ordered La$_2$Ni$_3$AuSi$_{0.5}$Ge$_{3.5}$ [I-42m], biaxially strained by +1% in the (001) plane | HSE06 | calculated bandgap energy: 0.0 eV
Ir$_3$V$_2$Zn [P4/mmm], under 3 GPa | PBEsol+SOC | calculated bandgap energy: 0.0 eV
Al$_2$C$_2$Ta [Immm] | HISS | calculated bandgap energy: 0.0 eV
EuAgTeF [P4/nmm] | r2SCANh | calculated bandgap energy: 1.4 eV
Cl$_6$OSTi [P-1], biaxially strained by -3% in the (001) plane | HSE06+D3(BJ) | calculated bandgap energy: 3.6 eV
C$_5$Si$_2$Ta$_2$Ti [P3m1] | HSE06 | calculated bandgap energy: 0.0 eV
ordered Cs$_{0.5}$K$_{0.5}$TlSe$_2$ [I422], ordered I422 structure with 33% unlike-atom pairs | mTASK | calculated bandgap energy: 2.0 eV
TiPd2Cu4 [C2/m] | r2SCAN | calculated bandgap energy: 0.0 eV